Simulation summary

Substitutional aluminum on the silicon site (Al_Si) (site 4 of 5) in Ta3Si5C8 (Pm) (on 1 of 10 sublattice sites) was studied in r2SCAN+SOC, where its density of states N(E) averaged over approximately EF ± 0.4 eV equals 0.344 states/eV per atom.
The neutral carbon vacancy (V_C) (next to 1 Mo and 3 Si) in MoSi7C8 (I-4m2) (32-site supercell) was studied in DFT (PBEsol), where its density of states N(E) averaged over approximately EF ± 0.4 eV equals 0.222 states/eV per atom, its degree of spin polarisation around EF equals 11.80 %, its total spin magnetic moment of the cell equals 1.836 μ_B and its maximum local spin moment equals 0.647 μ_B.
Within HSE06+D3(BJ), the neutral iodine vacancy (V_I) (site 4 of 4) in tellurium(IV) iodide (P-1) (30-site supercell) is found to have a total spin magnetic moment of the cell of 1 μ_B and a maximum local spin moment of 0.371 μ_B.
Within SevenNet-0 (machine-learned potential), LuCuO3 (R-3c) is found to have a highest Γ-point phonon frequency of the simulation cell of 574.4 1/cm.
Within r2SCAN meta-GGA, the (101) face of Ba2Ag6As5 (I4/mmm) (4.5 Å thin film) is found to have a density of states N(E) averaged over approximately EF ± 0.2 eV of 0.231 states/eV per atom.
LaNbO4 (Cmc21) was studied in HSE06 hybrid DFT, where its cell parameter a equals 3.925 Å, its b equals 14.68 Å, its cell parameter along the c axis equals 5.669 Å, its density equals 6.013 g/cm³, its mean nearest-neighbour distance equals 2.008 Å and its smallest interatomic separation equals 1.862 Å. As measured, LaNbO4 (monoclinic, C2/c) has a density of 5.906 g/cm³ (powder, X-ray density, XRD unit cell).
Ni7Cu3 (C2/m) was studied in DFT-LDA, where its magnetization M equals 0.3 μB per atom. Measurements on Cu0.3Ni0.7 (alloy) find a saturation moment per atom of 0.17 μB (150 K, 23.4 nm thick film, at 4.5 kOe, polarized neutron reflectometry).
Li substituting for Pd (site 1 of 3) in Sr2Pd4ZnP3 (C222) (1 in 12) was studied in rev-vdW-DF2, where its density of states N(E) averaged over approximately EF ± 0.4 eV equals 0.446 states/eV per atom.
The (11-20) face of La2ZnPtO6 (R-3) (5.7 Å thin film) was studied in WC, where its E_vac − E_CBM equals 4.7 eV.
The (0001) face of palladium (R-3m) (6.8 Å thin film) was studied in r2SCAN meta-GGA, where its mean nearest-neighbour distance equals 2.749 Å, its slab thickness between the outermost nuclei equals 4.545 Å and its smallest interatomic separation equals 2.749 Å.
P substituting for Se (site 1 of 2) in epsilon-InSe (P-6m2) (1 in 16) was studied in PBEsol+D3 (remark: doubtful: the moment doesn't fit the electron count, so bands are partly filled on this k-mesh), where its total spin magnetic moment of the cell equals 0.555 μ_B and its maximum local spin moment equals 0.109 μ_B.
Within rev-vdW-DF2, rock-salt ZrC (Fm-3m) is found to have a density of states N(E) averaged over approximately EF ± 0.4 eV of 0.158 states/eV per atom.